Within SevenNet-l3i5 (machine-learned potential), InAl3P4 [P-43m] (+0.5% equibiaxial strain in (001)) is found to have a volume per atom of 22.3 A^3/atom.